First-principles data

Q: What does DFT (PBEsol) give for a neutral Ca monovacancy (V_Ca) (site 1 of 3) in monoclinic Ca5CoO6 [C2/m] (36-atom supercell, referenced to the pure elements)?
A: The E_f is 4.56 eV.

Task: estimate the DFT (PBEsol) result for the (010) facet of monoclinic Cu2ZnSnSeTe3 [Cm] (film thickness 8.5 Å).
Answer: IP 4.68 eV

Q: What does hybrid DFT (HSE06) give for the (010) facet of monoclinic LuYO4 [Cm] (film thickness 9.1 Å)?
A: The IP is 4.92 eV.

Q: What does DFT (r2SCAN) give for a neutral Sb vacancy (next to 10 Ti) in Ti10PdSb5 [C2] (32-atom cell)?
A: The mean density of states in a window of roughly ±0.4 eV centred on EF is 0.992 states/eV per atom.

Q: What does SG4 give for monoclinic TaW3S7Se [Cm]?
A: The mean density of states in a window of roughly ±0.4 eV centred on EF is 0.270 states/eV per atom.

Q: What does hybrid DFT (HSE06) give for the (100) facet of tetragonal InAl4PSb4 [I-4] (film thickness 4.8 Å)?
A: The theoretical band gap is 0.00 eV.

Task: estimate the DFT (r2SCAN) result for the (100) facet of tetragonal Sr6MgAg [I4/mmm] (film thickness 8.6 Å).
Answer: γ_surf 0.41 J m⁻²

Q: What does DD-r2SCANH give for rhombohedral KNa2YCl6 [R-3]?
A: The theoretical band gap is 8.98 eV.

Task: estimate the LAK result for orthorhombic Bi2SiO5 [Cmc2_1] (remark: doubtful: it includes the strain energy of another functional's geometry).
Answer: E_form -2.06 eV per atom

Q: What does TASK give for a neutral Cl monovacancy (V_Cl) in trigonal RbMgIrCl6 [P312] (27 atoms per supercell)?
A: The theoretical largest Eg near the Fermi energy is 2.010 eV and the theoretical ε(lowest unoccupied) − ε(highest occupied) is 2.010 eV.

Q: What does LAK give for orthorhombic Fe3Ni4Pd [Cmmm]?
A: The theoretical band gap is 0.00 eV.

Task: estimate the DFT (PBEsol) result for monoclinic CaYO2Cl [C2/m].
Answer: G_VRH 16.46 GPa, aggregate Young's modulus Y (VRH) 45.39 GPa, polycrystalline Poisson's ratio ν (Hill average) 0.379, polycrystalline longitudinal sound velocity 4.893 km/s and transverse elastic wave velocity in the polycrystal 2.160 km/s

Q: What does PBEsol+SOC give for the (001) surface of NpS2 [P4/nmm] (22.4 Å film)?
A: The WF is 4.44 eV.

Q: What does DFT (PBEsol) give for the (001) facet of triclinic FeCo4Ni7 [P-1] (film thickness 12.0 Å)?
A: The WF is 5.17 eV.

Q: What does hybrid DFT (HSE06) give for a neutral Cu monovacancy (V_Cu) in tetragonal CaZrCu2 [P4/mmm] (32 atoms per supercell)?
A: The mean density of states in a window of roughly ±0.4 eV centred on EF is 0.684 states/eV per atom.

Q: What does HSE12s give for the (11-20) facet of trigonal Ca2Au2PSb [P3m1] (film thickness 6.7 Å)?
A: The theoretical band gap is 1.59 eV.